When gaseous Ta(NtBu)H3 (name: (tert-butylimido)trihydridotantalum) is calculated with ωB97M-V without VV10//ωB97X-D3(BJ), the permanent dipole moment (PDM) is 0.31 D.
When gaseous ScCl3 is calculated with PBE0-D3(BJ), the static dipole moment is 0.01 D, the energy of the highest occupied molecular orbital (HOMO) is -9.26 eV, the calculated HOMO–LUMO energy gap is 6.06 eV, the zero-point energy is 9.4 kJ mol⁻¹ and the standard molar entropy S°_m(298 K) is 330 J/(mol K).
We ran scalar-relativistic r2SCAN on a neutral Fe atom interacting with a neutral Pb atom in vacuum (lowest electronic state found, positive if the Pb end is positive) and found that its permanent dipole moment (PDM) at R = 0.35 Å is -1.74 D, its permanent dipole moment (PDM) at R = 0.4 Å is -1.30 D, its permanent dipole moment (PDM) at R = 0.45 Å is 1.94 D, its permanent dipole moment (PDM) at R = 0.5 Å is 3.17 D, its permanent dipole moment (PDM) at R = 0.6 Å is 3.75 D and its permanent dipole moment (PDM) at R = 0.7 Å is 4.00 D.
We ran scalar-relativistic r2SCAN on a neutral Cd atom interacting with a neutral I atom in vacuum (lowest electronic state found, positive if the I end is positive) and found that its permanent dipole moment (PDM) at R = 2.4 Å is -1.74 D and its permanent dipole moment (PDM) at R = 2.6 Å is -2.54 D.